Simulation summary

Ba12Pd5Pt (C2/m) by r2SCAN+rVV10 (remark: metallic, and in good metals electrons carry most of the heat) → Pugh's ratio B/G 2.37, vl 2.14 km/s, transverse elastic wave velocity vt 1.11 km/s, average sound velocity 1.24 km/s, TD 104 K, amorphous limit of the lattice thermal conductivity 0.19 W/mK
Ni₇Pt₅ intermetallic (P2) by DFT-r2SCAN (remark: metallic, and in good metals electrons carry most of the heat) → Pugh's ratio B/G 2.55, vl 4.71 km/s, transverse elastic wave velocity vt 2.39 km/s, average sound velocity 2.68 km/s, TD 341 K, amorphous limit of the lattice thermal conductivity 0.96 W/mK
magnesium indium titanium sulfide MgInTiS₄ (Imma) by DFT-r2SCAN → Pugh's ratio B/G 2.93, vl 5.63 km/s, transverse elastic wave velocity vt 2.72 km/s, average sound velocity 3.06 km/s, TD 329 K, amorphous limit of the lattice thermal conductivity 0.80 W/mK
double perovskite La₂ZnTiO₆ by DFT-r2SCAN → Pugh's ratio B/G 2.27, vl 6.33 km/s, transverse elastic wave velocity vt 3.33 km/s, average sound velocity 3.73 km/s, TD 480 K, amorphous limit of the lattice thermal conductivity 1.4 W/mK